compound	symmetry	case	functional	remark	result
MoSi2-type HfPd2	-	-	GGA-PBEsol	-	E_form -0.8 eV per atom
Rb2SCl4IBr	I4mm	-	DFT-LDA	-	calculated VBM–CBM gap 1.3 eV
tetragonal MoIr	No. 123	-	PET-OMat-S (machine-learned potential)	-	lowest optical phonon frequency at Γ (imaginary shown as negative) 134.4 cm-1
hexagonal RbZnSb	No. 187	-	GGA-PBEsol	-	lowest optical phonon frequency at Γ (imaginary shown as negative) 61.44 cm-1; mean κ_lat (T = 300 K) 2.661 W/(m·K); basal-plane (⊥ c) lattice thermal conductivity at T = 300 K 3.409 W/(m·K); κph ∥ c at 300 K 1.165 W/(m·K); average κL at 300 K (isotopically pure) 2.716 W/(m·K)
La2VNiO6	R-3	-	HSE	not the ground state	highest spin moment of any atom 1.726 μ_B
orthorhombic ordered Ba0.75Ca0.25Te	No. 65	+2% (001) biaxial strain, out-of-plane dimension fixed	mBEEF	-	strain energy per atom 6.738 meV atom⁻¹; mean in-plane normal stress in the tension-positive convention 1.321 GPa
rhombohedral Cs2K2ZnSb2	No. 166	-	r²SCAN	-	atomic volume 48 Å³ per atom
rhombohedral ordered ScP0.5As0.5	No. 166	-	r²SCAN-L	-	atomic volume 20 Å³ per atom